rhombohedral Pt6Al8Si (R-3, No. 148) / MS-B86bl / formation energy -0.99 eV atom⁻¹
tetragonal Y5RuIr4 (P4/mmm, No. 123) / PBEsol / formation energy -0.64 eV atom⁻¹